First-principles data

We ran DFT (r2SCAN) on Sc3Cu (space group Pnma) and found that its plasma energy is 1.19 eV, its √⟨v_F²⟩ is 1.80 ×10⁵ m/s, its ρ_0 × λ is 68.4 ×10⁻¹⁶ Ω m², its lowest plasma frequency ω_p is 1.02 eV, its maximum Drude plasma frequency is 1.44 eV and its ρ_0λ along the best axis is 47.2 ×10⁻¹⁶ Ω m².
We ran DFT (r2SCAN) on cubic IrZn7 (space group Fm-3m) and found that its plasma energy is 6.28 eV, its √⟨v_F²⟩ is 7.36 ×10⁵ m/s and its ρ_0 × λ is 10.1 ×10⁻¹⁶ Ω m².
When hexagonal Y3CuGa3Sn2 (space group P-62m) is calculated with DFT (r2SCAN), the plasma energy is 3.74 eV, the √⟨v_F²⟩ is 5.89 ×10⁵ m/s, the ρ_0 × λ is 21.3 ×10⁻¹⁶ Ω m², the lowest plasma frequency ω_p is 3.70 eV, the maximum Drude plasma frequency is 3.77 eV and the ρ_0λ along the best axis is 21.0 ×10⁻¹⁶ Ω m².
We ran DFT (r2SCAN) on orthorhombic LaPd3Ga (space group Imma) and found that its plasma energy is 3.63 eV, its √⟨v_F²⟩ is 4.85 ×10⁵ m/s, its ρ_0 × λ is 19.0 ×10⁻¹⁶ Ω m², its lowest plasma frequency ω_p is 2.90 eV, its maximum Drude plasma frequency is 4.35 eV and its ρ_0λ along the best axis is 13.2 ×10⁻¹⁶ Ω m².
We ran DFT (r2SCAN) on Mg2Pd3Zn (space group Cmmm) and found that its plasma energy is 6.62 eV, its √⟨v_F²⟩ is 10.6 ×10⁵ m/s, its ρ_0 × λ is 12.5 ×10⁻¹⁶ Ω m², its lowest plasma frequency ω_p is 5.80 eV, its maximum Drude plasma frequency is 7.99 eV and its ρ_0λ along the best axis is 8.99 ×10⁻¹⁶ Ω m².
When Ba4N2F (space group R-3m) is calculated with r²SCAN+rVV10, the plasma energy is 1.73 eV, the √⟨v_F²⟩ is 3.00 ×10⁵ m/s, the ρ_0 × λ is 52.4 ×10⁻¹⁶ Ω m², the lowest plasma frequency ω_p is 0.64 eV, the maximum Drude plasma frequency is 2.07 eV and the ρ_0λ along the best axis is 37.5 ×10⁻¹⁶ Ω m².
We ran DFT (r2SCAN) on hexagonal Y4SnC2S (space group P-6m2) and found that its plasma energy is 3.26 eV, its √⟨v_F²⟩ is 7.03 ×10⁵ m/s, its ρ_0 × λ is 39.4 ×10⁻¹⁶ Ω m², its lowest plasma frequency ω_p is 0.19 eV, its maximum Drude plasma frequency is 3.99 eV and its ρ_0λ along the best axis is 26.4 ×10⁻¹⁶ Ω m².
When hexagonal Sc6GaAs2 (space group P-62m) is calculated with DFT (r2SCAN), the plasma energy is 1.76 eV, the √⟨v_F²⟩ is 2.22 ×10⁵ m/s, the ρ_0 × λ is 39.3 ×10⁻¹⁶ Ω m², the lowest plasma frequency ω_p is 1.43 eV, the maximum Drude plasma frequency is 2.27 eV and the ρ_0λ along the best axis is 26.7 ×10⁻¹⁶ Ω m².
When Ni5Zn (space group P-62m) is calculated with DFT (r2SCAN), the plasma energy is 5.44 eV, the √⟨v_F²⟩ is 3.03 ×10⁵ m/s, the ρ_0 × λ is 7.62 ×10⁻¹⁶ Ω m², the lowest plasma frequency ω_p is 5.05 eV, the maximum Drude plasma frequency is 5.63 eV and the ρ_0λ along the best axis is 7.50 ×10⁻¹⁶ Ω m².
We ran r²SCAN+rVV10 on monoclinic Sn6Sb2AsTe3 (space group C2/m) and found that its plasma energy is 5.58 eV, its √⟨v_F²⟩ is 7.86 ×10⁵ m/s, its ρ_0 × λ is 13.6 ×10⁻¹⁶ Ω m², its lowest plasma frequency ω_p is 5.11 eV, its maximum Drude plasma frequency is 6.11 eV and its ρ_0λ along the best axis is 11.8 ×10⁻¹⁶ Ω m².
We ran r²SCAN+rVV10 on orthorhombic CuSbSe3 (space group Cmc2_1) and found that its plasma energy is 2.32 eV, its √⟨v_F²⟩ is 2.62 ×10⁵ m/s, its ρ_0 × λ is 26.2 ×10⁻¹⁶ Ω m², its lowest plasma frequency ω_p is 1.53 eV, its maximum Drude plasma frequency is 2.70 eV and its ρ_0λ along the best axis is 20.4 ×10⁻¹⁶ Ω m².
When Ca2ZnAl (space group Amm2) is calculated with DFT (r2SCAN), the plasma energy is 3.81 eV, the √⟨v_F²⟩ is 5.17 ×10⁵ m/s, the ρ_0 × λ is 18.9 ×10⁻¹⁶ Ω m², the lowest plasma frequency ω_p is 2.53 eV, the maximum Drude plasma frequency is 5.14 eV and the ρ_0λ along the best axis is 11.9 ×10⁻¹⁶ Ω m².
When hexagonal MgHf2Zr6 (space group P-6m2) is calculated with DFT (r2SCAN), the plasma energy is 3.21 eV, the √⟨v_F²⟩ is 3.07 ×10⁵ m/s, the ρ_0 × λ is 16.6 ×10⁻¹⁶ Ω m², the lowest plasma frequency ω_p is 1.78 eV, the maximum Drude plasma frequency is 3.73 eV and the ρ_0λ along the best axis is 12.8 ×10⁻¹⁶ Ω m².
When monoclinic AgGe5Te6 (space group C2/m) is calculated with r²SCAN+rVV10, the plasma energy is 3.65 eV, the √⟨v_F²⟩ is 5.51 ×10⁵ m/s, the ρ_0 × λ is 21.5 ×10⁻¹⁶ Ω m², the lowest plasma frequency ω_p is 3.34 eV, the maximum Drude plasma frequency is 4.13 eV and the ρ_0λ along the best axis is 17.6 ×10⁻¹⁶ Ω m².
We ran DFT (r2SCAN) on tetragonal ordered Ta0.5Nb2.5Ir (space group P-4m2) and found that its plasma energy is 4.02 eV, its √⟨v_F²⟩ is 4.65 ×10⁵ m/s, its ρ_0 × λ is 15.0 ×10⁻¹⁶ Ω m², its lowest plasma frequency ω_p is 3.99 eV, its maximum Drude plasma frequency is 4.04 eV and its ρ_0λ along the best axis is 14.7 ×10⁻¹⁶ Ω m².
We ran DFT (r2SCAN) on SrLa4Co2 (space group P-1) and found that its plasma energy is 1.65 eV, its √⟨v_F²⟩ is 2.30 ×10⁵ m/s, its ρ_0 × λ is 44.9 ×10⁻¹⁶ Ω m², its lowest plasma frequency ω_p is 1.38 eV, its maximum Drude plasma frequency is 1.92 eV and its ρ_0λ along the best axis is 33.8 ×10⁻¹⁶ Ω m².
We ran DFT (r2SCAN) on Sc3Fe2Ge4 (space group P-1) and found that its plasma energy is 1.89 eV, its √⟨v_F²⟩ is 2.43 ×10⁵ m/s, its ρ_0 × λ is 35.3 ×10⁻¹⁶ Ω m², its lowest plasma frequency ω_p is 1.67 eV, its maximum Drude plasma frequency is 2.11 eV and its ρ_0λ along the best axis is 29.4 ×10⁻¹⁶ Ω m².
We ran DFT (r2SCAN) on monoclinic Ni3Zn7 (space group C2/m) and found that its plasma energy is 6.59 eV, its √⟨v_F²⟩ is 7.39 ×10⁵ m/s, its ρ_0 × λ is 8.70 ×10⁻¹⁶ Ω m², its lowest plasma frequency ω_p is 6.03 eV, its maximum Drude plasma frequency is 6.95 eV and its ρ_0λ along the best axis is 8.05 ×10⁻¹⁶ Ω m².
We ran DFT (r2SCAN) on orthorhombic YPtZn (space group Pnma) and found that its plasma energy is 4.02 eV, its √⟨v_F²⟩ is 5.01 ×10⁵ m/s, its ρ_0 × λ is 16.5 ×10⁻¹⁶ Ω m², its lowest plasma frequency ω_p is 2.67 eV, its maximum Drude plasma frequency is 4.87 eV and its ρ_0λ along the best axis is 10.8 ×10⁻¹⁶ Ω m².
We ran DFT (r2SCAN) on tetragonal Ni15PdAl4 (space group P4/mmm) and found that its plasma energy is 3.44 eV, its √⟨v_F²⟩ is 2.94 ×10⁵ m/s, its ρ_0 × λ is 14.3 ×10⁻¹⁶ Ω m², its lowest plasma frequency ω_p is 2.79 eV, its maximum Drude plasma frequency is 3.72 eV and its ρ_0λ along the best axis is 12.3 ×10⁻¹⁶ Ω m².
We ran DFT (r2SCAN) on TaNb4W3 (space group Pmna) and found that its plasma energy is 7.36 eV, its √⟨v_F²⟩ is 6.14 ×10⁵ m/s, its ρ_0 × λ is 6.13 ×10⁻¹⁶ Ω m², its lowest plasma frequency ω_p is 7.35 eV, its maximum Drude plasma frequency is 7.38 eV and its ρ_0λ along the best axis is 6.06 ×10⁻¹⁶ Ω m².
When tetragonal Fe2Ni9Au (space group P4/mmm) is calculated with DFT (r2SCAN), the plasma energy is 5.91 eV, the √⟨v_F²⟩ is 4.87 ×10⁵ m/s, the ρ_0 × λ is 9.50 ×10⁻¹⁶ Ω m², the lowest plasma frequency ω_p is 5.83 eV, the maximum Drude plasma frequency is 5.94 eV and the ρ_0λ along the best axis is 8.63 ×10⁻¹⁶ Ω m².
We ran DFT (r2SCAN) on tetragonal Tm2Au2Sn (space group P4_2/mnm) and found that its plasma energy is 3.26 eV, its √⟨v_F²⟩ is 5.66 ×10⁵ m/s, its ρ_0 × λ is 28.8 ×10⁻¹⁶ Ω m², its lowest plasma frequency ω_p is 2.82 eV, its maximum Drude plasma frequency is 3.99 eV and its ρ_0λ along the best axis is 18.2 ×10⁻¹⁶ Ω m².
When tetragonal La2MgSi2 (space group P4/mbm) is calculated with DFT (r2SCAN), the plasma energy is 2.37 eV, the √⟨v_F²⟩ is 3.85 ×10⁵ m/s, the ρ_0 × λ is 35.4 ×10⁻¹⁶ Ω m², the lowest plasma frequency ω_p is 2.29 eV, the maximum Drude plasma frequency is 2.51 eV and the ρ_0λ along the best axis is 31.4 ×10⁻¹⁶ Ω m².